Simulation summary

## ordered InP0.4Sb0.6 [Imm2]
DFT-PBEsol results
remark: without LO-TO splitting
highest optical phonon frequency at Γ: 312 cm⁻¹